With r2SCAN, we obtain for Ir3La2MnSi4 (No. 115) an electronic density of states near the Fermi level (within about 0.4 eV) of 0.594 states/eV per atom, a spin polarization near the Fermi level of -0.85 % and a largest atomic spin magnetic moment of 3.522 μB. With r2SCAN-L, we obtain for an O_i (q = 0) center in Cr4W (No. 87) (25-atom cell) an electronic density of states near the Fermi level (within about 0.4 eV) of 0.858 states/eV per atom. With HSE06, we obtain for a neutral W vacancy in Be12W (I4/mmm) (52-atom cell) an electronic density of states near the Fermi level (within about 0.4 eV) of 0.131 states/eV per atom. With HSE06, we obtain for an Ag_Pt center in IrLa8Pt2Ru (No. 10) (1 in 8) an electronic density of states near the Fermi level (within about 0.4 eV) of 0.740 states/eV per atom. With r2SCAN, we obtain for a Ta_Mo (q = 0) center (site 1 of 3) in C4Mo3Ta3 (No. 99) (40-atom cell) an electronic density of states near the Fermi level (within about 0.4 eV) of 0.452 states/eV per atom. Calculations on a Zr_Zn (q = 0) center in Sc2ZnZr (No. 123) (32-atom cell) with r2SCAN+SOC yield an electronic density of states near the Fermi level (within about 0.4 eV) of 1.156 states/eV per atom. With HSE06, we obtain for a N_i (q = 0) center in N5Nb2Ta2V (No. 187) (40-atom cell) an electronic density of states near the Fermi level (within about 0.4 eV) of 0.090 states/eV per atom. Calculations on Re substituting for Co (12-fold site) in Co2Al5 (P63/mmc) (1 in 8) with r2SCAN+rVV10 yield an electronic density of states near the Fermi level (within about 0.4 eV) of 0.363 states/eV per atom. Calculations on AlCa2Cu3Ge4 (No. 115) with r2SCAN+D3(BJ)+SOC yield an electronic density of states near the Fermi level (within about 0.4 eV) of 0.254 states/eV per atom. Calculations on a Ga_Al center (site 1 of 5) in Al7AuSr2 (No. 99) (1 in 28) with SCAN+rVV10 yield an electronic density of states near the Fermi level (within about 0.4 eV) of 0.281 states/eV per atom. Calculations on a neutral H interstitial in La2Pt4GaAl3 (P-4m2) (40-atom cell) with revTPSS yield an electronic density of states near the Fermi level (within about 0.4 eV) of 0.666 states/eV per atom. With r2SCAN+SOC, we obtain for a neutral Ga-on-Rh antisite in Ir2RhGa6 (P-3m1) (36-atom cell) an electronic density of states near the Fermi level (within about 0.4 eV) of 0.411 states/eV per atom. With r2SCAN, we obtain for CoFe5MnPt (No. 38) an electronic density of states near the Fermi level (within about 0.4 eV) of 0.533 states/eV per atom, a spin polarization near the Fermi level of -46.95 % and a largest atomic spin magnetic moment of 3.541 μB. Calculations on a Ru_Fe center (next to 6 Fe and 6 Ni) in Fe2Ni5Pt (No. 160) (12.5% Ru) with PBEsol yield an electronic density of states near the Fermi level (within about 0.4 eV) of 1.294 states/eV per atom, a spin polarization near the Fermi level of -44.08 %, a M_tot per cell of 32.43 μB and a largest atomic spin magnetic moment of 2.712 μB. Calculations on a Mn_Co center (site 3 of 3) in Co3Cu3Ni (No. 160) (16.7% Mn) with PBEsol yield an electronic density of states near the Fermi level (within about 0.4 eV) of 0.994 states/eV per atom, a spin polarization near the Fermi level of -47.15 %, a M_tot per cell of 10.94 μB and a largest atomic spin magnetic moment of 1.707 μB. Calculations on a Zr_Pt (q = 0) center in PdPtZr6 (No. 200) (32-atom cell) with r2SCAN yield an electronic density of states near the Fermi level (within about 0.4 eV) of 1.129 states/eV per atom. With r2SCAN+SOC, we obtain for BaK2O9Ta3 (No. 164) an electronic density of states near the Fermi level (within about 0.4 eV) of 0.147 states/eV per atom. With BEEF-vdW, we obtain for In4Mn3RuSn4 (No. 75) an electronic density of states near the Fermi level (within about 0.4 eV) of 0.569 states/eV per atom, a spin polarization near the Fermi level of -19.86 % and a largest atomic spin magnetic moment of 2.920 μB. With r2SCAN+SOC, we obtain for a Hf_Ti center in N6TiZr5 (No. 164) (1 in 4) an electronic density of states near the Fermi level (within about 0.4 eV) of 0.330 states/eV per atom. Calculations on a Sb_Bi center in As2BiSc4 (No. 11) (1 in 4) with optB88-vdW yield an electronic density of states near the Fermi level (within about 0.4 eV) of 0.665 states/eV per atom. Calculations on Sb3Se8V (No. 166) with HSE06+D3(BJ) yield an electronic density of states near the Fermi level (within about 0.4 eV) of 0.148 states/eV per atom, a spin polarization near the Fermi level of -51.69 % and a largest atomic spin magnetic moment of 2.072 μB. With HSE06, we obtain for an In_Si center in Au2Si2Y (No. 139) (1 in 10) an electronic density of states near the Fermi level (within about 0.4 eV) of 0.221 states/eV per atom. Calculations on GaSi2Ta5 (No. 69) with HSEsol yield an electronic density of states near the Fermi level (within about 0.4 eV) of 0.204 states/eV per atom. With BEEF-vdW, we obtain for C4Hf5N (No. 12) an electronic density of states near the Fermi level (within about 0.4 eV) of 0.159 states/eV per atom. With HSE12s, we obtain for a Cu_Ru center in CGa2Ru2Y (No. 123) (1 in 8) an electronic density of states near the Fermi level (within about 0.4 eV) of 0.332 states/eV per atom. Calculations on Ga2NTi3 (No. 213) with BEEF-vdW yield an electronic density of states near the Fermi level (within about 0.4 eV) of 0.747 states/eV per atom. With LDA, we obtain for an Y_Zn (q = 0) center (14-fold site) in MgY3Zn4 (No. 166) (32-atom cell) an electronic density of states near the Fermi level (within about 0.4 eV) of 0.737 states/eV per atom. With HSE06, we obtain for a Va_V (q = 0) center (site 1 of 7) in Pd3V13 (No. 38) (32-atom cell) an electronic density of states near the Fermi level (within about 0.4 eV) of 0.790 states/eV per atom. With r2SCAN, we obtain for BaHfNbO6Pb (No. 216) an electronic density of states near the Fermi level (within about 0.4 eV) of 0.324 states/eV per atom and a Γ-point frequency of the computational cell's topmost phonon branch of 780.0 cm⁻¹. Calculations on Ag2Au3 (No. 83) with rSCAN yield an electronic density of states near the Fermi level (within about 0.4 eV) of 0.246 states/eV per atom. With r2SCAN, we obtain for IrRhSc3Sn (No. 139) an electronic density of states near the Fermi level (within about 0.4 eV) of 0.454 states/eV per atom and an enthalpy of mixing ΔH_mix from the P4/mmm end members Sc3Ir2Sn and Sc3Rh2Sn of -6.123 meV/atom. Calculations on a Se_S (q = 0) center in S2Se6TaW3 (No. 187) (48-atom cell) with r2SCAN yield an electronic density of states near the Fermi level (within about 0.4 eV) of 0.173 states/eV per atom.